Computed values

Q: What does r²SCAN give for triclinic Mg2Pd5Pt4 (P-1)?
A: The bulk modulus is 178 GPa.

Q: What does r²SCAN give for orthorhombic URe2?
A: The bulk modulus is 193 GPa.

Q: What does r2SCAN+rVV10 give for rhombohedral PtP2S6 (R3)?
A: The bulk modulus is 32 GPa.

Q: What does r²SCAN give for monoclinic Sr2Fe2As2N (C2/m)?
A: The bulk modulus is 63 GPa.